Calculated properties

## α-quartz SiO2 (space group P3_221), B–Sn defect pair (B_{Si}–Sn_{Si}), charge 0, spin 1/2, about C1 symmetry, nucleus: O with 2 Si at 1.60 to 1.61 Å, 4.34 Å from the atom with the most spin
r²SCAN on HSE06 geometries results
remark: in a test radical the isotropic part was over 25% off the all-electron value
¹⁷O Fermi contact term: -2.12 MHz
¹⁷O dipolar hyperfine coupling T (A∥ = a_iso + 2T): -4.36 MHz

## alpha-Al2O3 (space group R-3c), O–O defect pair (O_{i}–O_{i}), charge -1, spin 1/2, about C1 symmetry, nucleus: O with 3 Al at 1.85 to 1.91 Å and 1 O at 1.90 Å, part of the defect and with the most spin
PBEsol on HSE06 geometries results
remark: this charge is never the stable one
¹⁷O Fermi contact term: -28.4 MHz
¹⁷O dipolar hyperfine coupling T (A∥ = a_iso + 2T): -75.2 MHz
¹⁷O NQCC: -6.19 MHz
spin-up minus spin-down electron count in the atom's Voronoi cell: 0.436 electrons

## rutile GeO2, vacancy–H defect pair (V_{Ge}–H_{i}), charge -2, spin 1/2, about Cs symmetry, nucleus: O with 3 Ge at 1.87 to 1.91 Å, 2.66 Å from the atom with the most spin, mean of 2 alike
DD-PBE0 on HSE06 geometries results
¹⁷O Fermi contact term: -4.03 MHz
¹⁷O dipolar hyperfine coupling T (A∥ = a_iso + 2T): -3.76 MHz
¹⁷O NQCC: 7.65 MHz
spin-up minus spin-down electron count in the atom's Voronoi cell: 0.018 electrons

## monoclinic ZrO2 (space group P2_1/c), Mg replacing Zr (Mg_{Zr}), charge -1, spin 1/2, about C1 symmetry, nucleus: O with 3 Zr at 2.03 to 2.18 Å, 2.87 Å from the atom with the most spin
PBEsol on HSE06 geometries results
remark: this charge is never the stable one
¹⁷O Fermi contact term: -3.47 MHz
¹⁷O dipolar hyperfine coupling T (A∥ = a_iso + 2T): -8.50 MHz
¹⁷O NQCC: -1.10 MHz
spin-up minus spin-down electron count in the atom's Voronoi cell: 0.054 electrons

## m-HfO2, Mo replacing Hf (Mo_{Hf}), charge -2, spin 1, about C1 symmetry, nucleus: O with 2 Hf at 1.98 to 2.07 Å and 1 Mo at 2.17 Å, 2.17 Å from the atom with the most spin
HSE06 results
remark: this charge is never the stable one
¹⁷O Fermi contact term: 3.19 MHz
¹⁷O dipolar hyperfine coupling T (A∥ = a_iso + 2T): -1.06 MHz
¹⁷O NQCC: -1.71 MHz
asymmetry of the EFG tensor: 0.73
spin-up minus spin-down electron count in the atom's Voronoi cell: 0.026 electrons
PAW-sphere s spin population of the atom: -0.001 electrons

## InGaZnO4 (space group P2/m), Ga on Zn's site next to N on O's site, Ga and Zn ordered in rows, charge +1, spin 1/2, on the O site with 2 Ga and 2 Zn at a mean 2.03 Å, about Cs symmetry, nucleus: O with 2 Ga at 1.91 Å and 1 Zn at 2.02 Å, 2.88 Å from the atom with the most spin
r²SCAN on HSE06 geometries results
remark: in a test radical the isotropic part was over 25% off the all-electron value
¹⁷O Fermi contact term: -10.7 MHz
¹⁷O dipolar hyperfine coupling T (A∥ = a_iso + 2T): -3.99 MHz

## tetragonal TiSrO3, Ti-site vacancy (V_{Ti}), charge -3, spin 1/2, about C1 symmetry, nucleus: O with 2 Ti at 1.90 to 2.06 Å and 3 Sr at 2.68 to 2.83 Å, 5.12 Å from the atom with the most spin
DD-PBE0 on HSE06 geometries results
remark: this charge is never the stable one; some of the distortion may be the host's own
¹⁷O Fermi contact term: -3.17 MHz
¹⁷O dipolar hyperfine coupling T (A∥ = a_iso + 2T): -3.68 MHz
¹⁷O NQCC: -0.92 MHz
spin-up minus spin-down electron count in the atom's Voronoi cell: 0.022 electrons

## monoclinic Ga2O3, Cu replacing Ga (Cu_{Ga}), charge +1, spin 3/2, on the Ga site with 6 O at a mean 2.00 Å, about Cs symmetry, nucleus: O with 3 Ga at 1.88 to 2.10 Å and 1 Cu at 1.94 Å, 1.94 Å from the atom with the most spin
PBEsol on HSE06 geometries results
remark: not a gapped ground state in this method
¹⁷O Fermi contact term: -15.1 MHz
¹⁷O dipolar hyperfine coupling T (A∥ = a_iso + 2T): -11.0 MHz
¹⁷O NQCC: 2.72 MHz
spin-up minus spin-down electron count in the atom's Voronoi cell: 0.199 electrons

## ZnO, Cu–H defect pair (Cu_{Zn}–H_{i}), charge +1, spin 1/2, about Cs symmetry, nucleus: O with 1 Cu at 1.84 Å and 3 Zn at 1.98 to 2.02 Å, 1.84 Å from the atom with the most spin, mean of 2 alike
HSE06 results
¹⁷O Fermi contact term: -14.9 MHz
¹⁷O dipolar hyperfine coupling T (A∥ = a_iso + 2T): -13.8 MHz
¹⁷O NQCC: -1.48 MHz
asymmetry of the EFG tensor: 0.85
spin-up minus spin-down electron count in the atom's Voronoi cell: 0.076 electrons
PAW-sphere s spin population of the atom: 0.002 electrons

## cubic Y2O3 (space group Ia-3), N replacing O (N_{O}), charge +3, spin 1, about C1 symmetry, nucleus: O with 4 Y at 2.28 to 2.31 Å, 2.88 Å from the atom with the most spin
DD-PBE0 on HSE06 geometries results
remark: this charge is never the stable one
¹⁷O Fermi contact term: -2.75 MHz
¹⁷O dipolar hyperfine coupling T (A∥ = a_iso + 2T): -2.74 MHz
¹⁷O NQCC: 1.02 MHz
spin-up minus spin-down electron count in the atom's Voronoi cell: 0.029 electrons

## rutile TiO2, O-site vacancy (V_{O}), charge +1, spin 1/2, about Cs symmetry, nucleus: O with 3 Ti at 1.87 to 1.99 Å, 1.99 Å from the atom with the most spin
DD-PBE0 on HSE06 geometries results
remark: the defect's images may have set the spin's place; its structure isn't quite that of the measured centre
¹⁷O Fermi contact term: 6.11 MHz
¹⁷O dipolar hyperfine coupling T (A∥ = a_iso + 2T): -3.02 MHz
spin-up minus spin-down electron count in the atom's Voronoi cell: 0.016 electrons

## beta-Si3N4 (space group P63/m), C on Si's site next to O on N's site, charge -2, spin 1/2, on the N site with 3 Si at a mean 1.74 Å, about C1 symmetry, nucleus: O with 2 Si at 1.59 to 1.64 Å, part of the defect, 2.4 Å from the atom with the most spin
r²SCAN on HSE06 geometries results
remark: in a test radical the isotropic part was over 25% off the all-electron value
¹⁷O Fermi contact term: -27.4 MHz
¹⁷O dipolar hyperfine coupling T (A∥ = a_iso + 2T): -4.53 MHz

## HfSiO4 (space group I4_1/amd), hafnium–oxygen divacancy (V_{Hf}–V_{O}), charge -3, spin 1/2, about Cs symmetry, nucleus: O with 1 Si at 1.63 Å and 2 Hf at 2.12 to 2.29 Å, 3.31 Å from the atom with the most spin, mean of 2 alike
PBEsol on HSE06 geometries results
¹⁷O Fermi contact term: -2.45 MHz
¹⁷O dipolar hyperfine coupling T (A∥ = a_iso + 2T): -1.30 MHz
spin-up minus spin-down electron count in the atom's Voronoi cell: 0.016 electrons

## rutile SnO2 (space group P4_2/mnm), Ti replacing Sn (Ti_{Sn}), charge +1, spin 1/2, about C2v symmetry, nucleus: O with 1 Ti at 1.97 Å and 2 Sn at 2.09 Å, 2.79 Å from the atom with the most spin, mean of 4 alike
PBEsol on HSE06 geometries results
¹⁷O Fermi contact term: -1.91 MHz
¹⁷O dipolar hyperfine coupling T (A∥ = a_iso + 2T): -5.84 MHz
¹⁷O NQCC: 4.02 MHz
spin-up minus spin-down electron count in the atom's Voronoi cell: 0.037 electrons

## bixbyite In2O3 (space group Ia-3), interstitial F next to interstitial F, charge -1, spin 1/2, about C1 symmetry, nucleus: O with 3 In at 2.13 to 2.26 Å and 1 F at 2.31 Å, with the most spin
DD-PBE0 on HSE06 geometries results
¹⁷O Fermi contact term: -49.4 MHz
¹⁷O dipolar hyperfine coupling T (A∥ = a_iso + 2T): -130 MHz
¹⁷O NQCC: -13.5 MHz
spin-up minus spin-down electron count in the atom's Voronoi cell: 0.869 electrons